First-principles data

Calculations on CoFeP in P6̄2m with DFT-r2SCAN (remark: the magnetic order is undecided) yield a magnetic moment of 0.74 μB/atom.
With DFT-r2SCAN, we obtain for Os₄Si₄Th₃ in I4̄3m a magnetic moment of 0.00 μB/atom.
With DFT-r2SCAN, we obtain for Ga₂MgTe₄ in Pc a magnetic moment of 0.00 μB/atom.
Calculations on Gd₂LuMg₂NO₁₁Si₃ in I4̄ with DFT-r2SCAN (remark: the magnetic order is undecided) yield a magnetic moment of 0.00 μB/atom.
Calculations on NiAlCrO4 in Imma with r2SCAN+U yield a magnetic moment of 0.14 μB/atom.
With DFT-r2SCAN, we obtain for BrHfIN₂Zr in Pm a magnetic moment of 0.00 μB/atom.
With DFT-r2SCAN, we obtain for K₅Mo₄O₁₆Sb in P1̄ a magnetic moment of 0.00 μB/atom.
With DFT-r2SCAN, we obtain for Ga₂Ir₅La₂ in R3̄m a magnetic moment of 0.00 μB/atom.
Calculations on CuMg₂O₄Sc in P3̄m1 with DFT-r2SCAN yield a magnetic moment of 0.00 μB/atom.
With DFT-r2SCAN, we obtain for AlGaNa₂O₄ in P2/m a magnetic moment of 0.00 μB/atom.
With r2SCAN+U, we obtain for schafarzikite (FeO₄Sb₂) a magnetic moment of 0.00 μB/atom.
Calculations on AsSb₅Te₃ in P3m1 with r2SCAN+rVV10 yield a magnetic moment of 0.00 μB/atom.
Calculations on AgAlBr₆Ni in R3 with DFT-r2SCAN (remark: the magnetic order is undecided) yield a magnetic moment of 0.22 μB/atom.
With DFT-r2SCAN, we obtain for C₂MoTi in R3m a magnetic moment of 0.00 μB/atom.
With DFT-PBEsol, we obtain for C₆N₂₂Si₆Zr₂₁ in P3̄m1 a magnetic moment of 0.00 μB/atom.
Calculations on Al₇As₆LiSe₂ in Pmc2₁ with r2SCAN+rVV10 yield a magnetic moment of 0.00 μB/atom.